{"formula": "single Mo atom adsorbed on W(110) with 1/4 of the top-layer W atoms replaced by Mo", "xc": "transition-state theory on PBEsol with r²SCAN+rVV10's prefactor", "remark": "not checked against measurements; the added element's arrangement is assumed", "k_hop per path along the easiest direction (T = 25 °C) [s⁻¹]": 0.12, "k_hop per path along the easiest direction (T = 100 °C) [s⁻¹]": 54, "k_hop per path along the easiest direction (T = 250 °C) [s⁻¹]": 59000, "k_hop per path along the easiest direction (T = 400 °C) [s⁻¹]": 2.9e+06}
{"formula": "single adsorbed gold atom on bare (0001)-oriented theta-TaN terminated by its tantalum plane", "xc": "transition-state theory on r²SCAN+rVV10 with rev-vdW-DF2's prefactor", "remark": "this method missed its lab check on barriers; the slab's magnetism may be an artefact", "k_hop per path along the easiest direction (T = 25 °C) [s⁻¹]": 6.3e+06, "k_hop per path along the easiest direction (T = 100 °C) [s⁻¹]": 7.6e+07, "k_hop per path along the easiest direction (T = 250 °C) [s⁻¹]": 1.3e+09, "k_hop per path along the easiest direction (T = 400 °C) [s⁻¹]": 6.1e+09}
{"formula": "single Au adatom on the bare Ti termination of TiN(111)", "xc": "transition-state theory on rev-vdW-DF2", "remark": "the same calculation in r2SCAN+rVV10 missed its lab check on barriers; the program warned about an electronic state; only a scale, as the barrier is under 3 kT", "k_hop per path along the easiest direction (T = 400 °C) [s⁻¹]": 9.1e+10}
{"formula": "O/W₂N(001) (single adatom, clean surface, tetragonal β-Mo₂N structure type)", "xc": "transition-state theory on r²SCAN+rVV10 with rev-vdW-DF2's prefactor", "remark": "this method missed its lab check on barriers; the slab's magnetism may be an artefact; the surface is metastable, as it has a lower form", "k_hop per path along the easiest direction (T = 25 °C) [s⁻¹]": 470, "k_hop per path along the easiest direction (T = 100 °C) [s⁻¹]": 46000, "k_hop per path along the easiest direction (T = 250 °C) [s⁻¹]": 9e+06, "k_hop per path along the easiest direction (T = 400 °C) [s⁻¹]": 1.7e+08}